Calculated properties

Crystal	Symmetry	Case	Functional	Result
ordered In₀.₂₅Ga₀.₇₅P₀.₂₅As₀.₇₅	P1	Sn substituting for Ga (Sn_Ga) (next to 3 As and 1 P), substituted fraction x = 1/12	DFT (PBEsol)	computed HOMO-LUMO gap 0.000 eV
Sr3Al2P4	C2/c	Ti substituting for Al, 12.5% Ti	HSE06 hybrid DFT	computed HOMO-LUMO gap 1.311 eV; total magnetization of the cell 1 μB; largest on-site spin moment 0.759 μB
Ag6GeSO8	I41/amd	-	HSE06 hybrid DFT	computed HOMO-LUMO gap 0.802 eV
hexagonal-diamond Ge	P63/mmc	Pt substituting for Ge, 1 in 36	DFT (PBEsol)	computed HOMO-LUMO gap 0.000 eV